LuIn (space group P4/mmm) by DFT (r2SCAN) => magnetic moment per atom 0.00 μB/atom
Fe₃Pt₄Al (space group No. 123) by DFT (r2SCAN) => magnetic moment per atom 1.35 μB/atom
CaTe (space group No. 216) by r2SCAN+rVV10 => magnetic moment per atom 0.00 μB/atom
MnAu (space group No. 123) by DFT (r2SCAN) => magnetic moment per atom 0.00 μB/atom
Co₂Sn₃S₃ (space group No. 148) by DFT (r2SCAN) => magnetic moment per atom 0.00 μB/atom
ZnSnAsP (space group No. 9) by r2SCAN+rVV10 => magnetic moment per atom 0.00 μB/atom
La₂Cu₆P₅ (space group No. 139) by DFT (r2SCAN) => magnetic moment per atom 0.00 μB/atom
wurtzite ZnSe by DFT (r2SCAN) => magnetic moment per atom 0.00 μB/atom
Nd₆UO₁₂ (space group No. 148) by DFT (r2SCAN) (remark: 4f moments left out) => magnetic moment per atom 0.00 μB/atom
TlTaS₃ (space group No. 62) by HSE06+D3 => magnetic moment per atom 0.00 μB/atom
Li₂CaSiSe₄ (space group No. 121) by r2SCAN+rVV10 => magnetic moment per atom 0.00 μB/atom
rock salt CaSe (space group No. 225) by DFT (r2SCAN) => magnetic moment per atom 0.00 μB/atom
Lu₅Ni₂Bi (space group No. 140) by DFT (r2SCAN) => magnetic moment per atom 0.00 μB/atom
Fe3Pd4Cu (space group P4/mmm) by DFT (r2SCAN) (remark: the magnetic order is undecided) => magnetic moment per atom 1.35 μB/atom
Fe₆Ga₂B (space group No. 164) by DFT (r2SCAN) => magnetic moment per atom 1.59 μB/atom
BaB2Se4 (space group Cccm) by r2SCAN+rVV10 => magnetic moment per atom 0.00 μB/atom
Sr2Pb2CuFeO6 (space group Pnc2) by hybrid DFT (HSE06) => magnetic moment per atom 0.00 μB/atom
K4CdAs2 (space group R-3m) by r2SCAN+rVV10 => magnetic moment per atom 0.00 μB/atom
Ca₁₃Al₁₄ (space group No. 12) by r2SCAN+rVV10 => magnetic moment per atom 0.00 μB/atom
WAlB (space group No. 63) by DFT (r2SCAN) => magnetic moment per atom 0.00 μB/atom
CdBeS₂ (space group No. 33) by r2SCAN+rVV10 => magnetic moment per atom 0.00 μB/atom
tetragonal Fe2B (space group I4/mcm) by DFT (r2SCAN) => magnetic moment per atom 1.55 μB/atom; vs experiment: saturation moment per atom 1.27 μB (extrapolated to 0 K)
Y₂O₂Te (space group No. 164) by DFT (r2SCAN) => magnetic moment per atom 0.00 μB/atom
Ba₃Si₄P₆ (space group No. 11) by DFT (r2SCAN) => magnetic moment per atom 0.00 μB/atom